Computed values

RPBE//r2SCAN+rVV10 gives a neutral Sc atom on Ga's site in clean GaN(10-10) (1.32 nm² cell) (remark: r2SCAN+rVV10 missed its lab check) a segregation energy from the sixth atomic layer to the top atomic layer (negative if favourable) of -0.52 eV, a segregation energy from the sixth atomic layer to the second atomic layer (negative if favourable) of -0.13 eV, a segregation energy from the sixth atomic layer to the third atomic layer (negative if favourable) of -0.08 eV and a segregation energy from the sixth atomic layer to the fourth atomic layer (negative if favourable) of 0.01 eV.
LAK + Boltzmann transport with a constant mean free path gives Pd5TlP (space group P4/mmm) (r2SCAN structure) (remark: the same calculation in r2SCAN missed its lab check; the mean Hall coefficient's sign depends on the scattering that is assumed) an ordinary weak-field Hall coefficient at 295 K (negative if electron-like) (field along a) of -3.91 ×10⁻¹⁰ m³/C, an ordinary weak-field Hall coefficient at 295 K (negative if electron-like) (field along c) of 5.44 ×10⁻¹⁰ m³/C and an ordinary weak-field Hall coefficient at 295 K (negative if electron-like) (averaged over directions) of -0.793 ×10⁻¹⁰ m³/C.
r2SCAN+rVV10 gives a Nb-for-Hf substitution in 1T-HfS2 (space group P-3m1) a distance from the Nb atom to its nearest neighbour, S (charge +1) of 2.47 Å, a displacement of the Nb atom from the lattice site (charge +1) of 0.03 Å, a distance from the Nb atom to its nearest neighbour, S (charge 0) of 2.48 Å, a displacement of the Nb atom from the lattice site (charge 0) of 0.02 Å, a distance from the Nb atom to its nearest neighbour, S (charge -1) of 2.53 Å and a displacement of the Nb atom from the lattice site (charge -1) of 0.00 Å.
rev-vdW-DF2 predicts that the band of the O-H stretch of hydrogen-bonded OH bonded to two Al (2 modes per cell) at the reacting site before the step O-H* + MoOCl4 → O-MoOCl3* + HCl on hydroxylated α-Al2O3(0001) (15.3 bridging OH/nm²) (in-plane cell area of 1.4 nm²) has a mean length of the stretching bonds of 0.986 Å.
ωB97M-V//ωB97X-D3(BJ) predicts that gas-phase CO elimination from NbF5(CO)⁻ yielding NbF5⁻ (remark: not checked against measurements) has a dissociation energy at 0 K of 0.45 eV.
CCSD(T)//ωB97X-D3(BJ) predicts that the gas-phase dissociative electron attachment e⁻ + AlHCl → AlH + Cl⁻ (remark: not checked against measurements) has a thermochemical threshold energy at 0 K of 0.07 eV.
HSE06-D3(BJ)//r2SCAN+rVV10 predicts that the reaction O-H* + Hf(MeCp)2Me(OMe) → O-Hf(MeCp)2Me* + MeOH (Hf(MeCp)2Me(OMe) = methoxo(methyl)bis(methylcyclopentadienyl)hafnium) on amorphous WO3 with 4.1 OH per nm² (a model of tungsten's native oxide) (1.46 nm² cell) (remark: not checked against measurements; one patch of a glass that a learned potential made) has a reaction energy (from the separated reactants to the adsorbed products) of -1.62 eV, a reaction energy (from the separated reactants to the separated products) of -1.15 eV and a desorption energy of the gaseous product of 0.47 eV.
RPBE//rev-vdW-DF2 gives CH3CH(CH2)NC(CH3)NC(CH2)CH3* dissociation into CH3C(CH2)NC(CH3)N* and CH3CHCH2* on Cu(111) an activation barrier from the adsorbed reactant of 1.28 eV.
DFT (PBEsol) gives anatase TiO2 with 1 Sr for Ti and 2 interstitial H in 8 formula units (lowest arrangement found, stress-free) (remark: the same calculation in r2SCAN+rVV10 missed its lab check; the rutile cell is partly reconstructed; these methods wrongly put other TiO2 phases below rutile) an energy relative to the rutile phase of -86.4 meV per formula unit.
r2SCAN+rVV10 with PBEsol's Born charges and ε∞ predicts that perovskite-type BaSnO3 ((001)-oriented film under -3% biaxial strain, space group I4/mcm, pseudocubic axes with a ≤ b, single domain, 0 K, constant strain) (remark: not checked against measurements) has a mean static permittivity of 16.8, a static permittivity normal to the film of 21.7, a static permittivity along a of 14.3, a static permittivity along b of 14.3 and a static permittivity along c of 21.7.
ωB97M-V//ωB97X-D3(BJ) predicts that the breakup of the free negative ion SOF4⁻ into SF4 and O⁻ fragments (remark: not checked against measurements) has a dissociation energy at 0 K of 4.52 eV.
HSE06 on r2SCAN geometries gives an O atom (bonded to 2 In and 1 Ga; to 3 In and 1 Zn without the defect; 2.13 Å from the defect) at an O vacancy (charge +2; the missing O was bonded to 2 In, 1 Ga and 1 Zn; nearest metals Ga at 1.7 Å, Zn at 2.1 Å, In at 2.4 Å, In at 2.5 Å and In at 3.5 Å) in amorphous In-Ga-Zn oxide (In:Ga:Zn = 2:3:1) (remark: such values missed their lab check; a learned potential made the glass; includes a lasting rearrangement of the glass) a quadrupole coupling C_Q of ¹⁷O of 2.93 MHz.
transition-state theory on r2SCAN+rVV10 gives tricarbonyl(1,3-cyclohexadiene)ruthenium adsorbed on bare TiSi2 (C54) (001) (1.57 nm² supercell, gas pressure 10 Pa) (remark: not checked against measurements; includes a rearrangement of the surface; the adsorbed molecule has a nearly broken bond; the slab has a lower form) a log10 of the equilibrium fractional coverage by the intact molecule, ignoring reactions (250 °C) of 0.0.
scalar-relativistic Hartree-Fock predicts that a neutral Al atom interacting with a neutral Hg atom in vacuum (ΔE = E_pair − ΣE_atom, lowest electronic state identified) (remark: not checked against measurements) has an interaction energy (1.2 Å apart) of 55.36 eV, an interaction energy (1.3 Å apart) of 36.87 eV, an interaction energy (1.4 Å apart) of 25.00 eV, an interaction energy (1.5 Å apart) of 17.21 eV, an interaction energy (1.6 Å apart) of 11.97 eV and an interaction energy (1.8 Å apart) of 5.791 eV.
HSE06 on r2SCAN+rVV10 geometries predicts that brookite TiO2 with 1 Mg substituting for Ti and 1 O vacancy per 8 formula units (energetically preferred among sampled configurations, mechanically free, P1 structure) (remark: not checked against measurements; the brookite cell's phonons weren't tested) has a calculated band gap of 4.2 eV.
r2SCAN+rVV10//rev-vdW-DF2 gives CO-precovered Mo(110) (9.1 CO per nm²) with adsorbed Mo(CO)6 (in-plane cell area 1.75 nm²) (remark: the same calculation in rev-vdW-DF2 missed its lab check on clean surfaces) an adsorption energy (negative if bound) of -2.86 eV and a change in adsorption energy from the clean surface (positive if weaker) of 2.40 eV.
r2SCAN+rVV10 gives the reaction Si-N + H2O → Si-OH + H-N of one molecule with one Si-N bond in amorphous hydrogenated silicon carbonitride (a-SiCN:H) containing 39 at.% hydrogen (Si36N22C28H54 model) (at the TS geometry, for one 1.72 Å bond chosen as representative, with 4 N around the Si under attack and 3 Si around the leaving N, at 120° and 127° to the bond) (remark: the glass is a bond-switching model; other bonds change too; the attacked bond doesn't fully break) a Bader charge of the attacked Si of 3.08 e, a Bader charge of the leaving N of -2.20 e, a Bader charge of the molecule's O of -1.39 e and a Bader charge of the transferred H of 0.54 e.
PBE0-D3(BJ)//ωB97X-D3(BJ) gives the gas-phase dissociative ionization e⁻ + Hf(OMe)4(OH2) → Hf(OMe)4 + H2O⁺ + 2 e⁻ (remark: not checked against measurements) a thermochemical threshold energy at 0 K of 12.78 eV.
r2SCAN ΔSCF on r2SCAN+rVV10 geometries predicts that a C atom (bonded to 3 H and C; one of 3 alike) of intact adsorbed GaEt3 on bare (100) face of TiN (adsorbate coverage of 0.86 per nm²) (remark: not checked against measurements) has an initial-state part of the C 1s shift (relative to C bonded to 3 H and C in gaseous GaEt3, after adding the adsorbate-free surface's work function) of -0.05 eV.
r2SCAN+rVV10 predicts that the reaction GaCl3(g) + H* → GaCl2* + HCl(g) (exchange with a surface group; the two bonds swap partners) at a surface Ge atom next to Si on H/Si(001)-(2×1) (A = 2.36 nm² per surface cell) has a zero-point correction to the activation barrier (from the adsorbed state) of -0.09 eV, a zero-point correction to the transition-state energy (relative to the separated reactants) of -0.08 eV, a zero-point correction to the adsorption energy before reaction of 0.01 eV and a zero-point correction to the reaction energy (from the separated reactants to the separated products) of -0.04 eV.
DFT (r2SCAN) predicts that amorphous indium gallium zinc oxide (In:Ga:Zn = 5:1:3 in atomic ratio) with interstitial hydrogen (-1 charge, hydroxyl H on an O linked to Zn at 1.91, 1.97, 2.12 Å, next O at 1.57 Å from H) (remark: a learned potential made the glass; this method's wavenumbers just missed their lab check) has a harmonic O-H stretch wavenumber of 2861 cm-1, a O-H bond length of 1.007 Å and a Bader charge of H of 0.64 e.
rev-vdW-DF2 gives *CH2OH → *HCHO + *H over Ir(111) a O-H distance in the transition state (breaking bond) of 1.43 Å, a magnitude of the transition state's imaginary frequency (rigid slab) of 1034 cm-1, a net Bader charge on the adsorbate in the transition state of -0.23 e and a zero-point correction to the forward barrier of -0.19 eV.
r2SCAN+rVV10 predicts that polar orthorhombic Hf0.5Zr0.5O2 with both Sn substitution (6.25% of cation sites) and uncompensated O-site vacancies (1.56% of O sites) (fully relaxed, one Hf15Zr15Sn2O63 SQS, uniform switching through the tetragonal P4_2/nmc structure) (remark: this method missed its lab check; real films switch at far lower fields) has an intrinsic coercive field from the path's steepest slope (forward) of 11.1 MV/cm and an intrinsic coercive field from the path's steepest slope (backward) of 8.3 MV/cm.
ωB97M-V//ωB97X-D3(BJ) predicts that the gas-phase dissociation phenol⁺ → OPh⁺ + H (remark: not checked against measurements) has a dissociation energy at 0 K of 3.91 eV.
a collision-limit estimate on CCSD(T)//PBE0-D3(BJ) gives the gas-phase reaction Si(SiH3)(NMe2)3 → Si(NMe2)3 + SiH3 (remark: not checked against measurements) a log10 of an upper bound on the high-pressure rate constant in s⁻¹ (200 °C) of -16.8, a log10 of an upper bound on the high-pressure rate constant in s⁻¹ (300 °C) of -10.6 and a log10 of an upper bound on the high-pressure rate constant in s⁻¹ (400 °C) of -6.3.
HSE06 on r2SCAN geometries predicts that an O atom (bonded to 2 In, 1 Ga and 1 Zn at 1.83 to 2.35 Å) in a-InGaZnO (In:Ga:Zn = 4:2:3) (defect-free quenched configuration #3) (remark: such values missed their lab check; a learned potential made the glass) has a quadrupole coupling C_Q of ¹⁷O of -2.46 MHz.
r2SCAN+rVV10 on r2SCAN geometries gives Ru_i in amorphous HfO2 (electron chemical potential at midgap) (remark: not checked against measurements; a learned potential made the glass) a most stable charge state of 2 e.
ωB97X-D3(BJ) gives gaseous ZrO2⁻ (doublet, anion of: zirconium dioxide) a harmonic wavenumber (mode 1 of 3 in ascending order) of 286 cm-1, a harmonic wavenumber (mode 2 of 3 in ascending order) of 827 cm-1 and a harmonic wavenumber (mode 3 of 3 in ascending order) of 906 cm-1.
optB88-vdW//r2SCAN+rVV10 gives the reaction O-[C5H13O2Si]* + MoF6 → O-MoF5* + [C5H13O2Si]F at a full inhibitor layer of trimethoxy(propyl)silane (bound by Si(nPr)(OMe)3 + H* → SiC5H13O2* + CH4O; 2.8 per nm²) on amorphous SiO2 with 4.1 OH per nm² (1.45 nm² cell) (remark: not checked against measurements; an unconfirmed saddle; one patch of a glass that a learned potential made; the slab has a lower form) a transition-state energy (relative to the separated reactants) of 0.99 eV and an activation barrier (from the adsorbed state) of 1.38 eV.
DFT (r2SCAN) gives an O atom (bonded to 4 In; 2.57 Å from the defect) at interstitial H (charge -1; as H on metal; nearest metals Ga at 1.7 Å, In at 1.9 Å, In at 3.0 Å, Ga at 3.0 Å and In at 3.2 Å) in a-InGaZnO (In:Ga:Zn = 2:1:2) (remark: not checked against measurements; a learned potential made the glass; usually not the lowest form at this charge; without the cell's charged background, about 0.2 eV higher per unit of positive charge; with the core hole its sign may differ) an initial-state O 1s binding-energy shift (relative to its element's mean in the defect-free film) of 0.02 eV and an initial-state O 1s binding-energy shift (relative to the same atom without the defect) of -0.16 eV.
r2SCAN+rVV10 predicts that an adatom of Mg on free-standing monolayer h-BN (remark: such values missed their lab check) has a transition level above valence band (+1/0) of 0.88 eV and a transition level relative to the vacuum level (+1/0) of -5.16 eV.
r2SCAN on HSE06 geometries predicts that a P-for-Si substitution in hafnon (HfSiO4) (charge -2, spin 1/2, about C1 symmetry, nucleus: Si with 4 O at 1.66 to 1.75 Å and 1 P at 2.44 Å, 2.44 Å from the atom with the most spin) (remark: this charge is never the stable one; the isotropic part lacks core polarization) has an isotropic ²⁹Si hyperfine coupling a of -48.5 MHz and an axial ²⁹Si hyperfine coupling b (A∥ = a + 2b) of -4.90 MHz.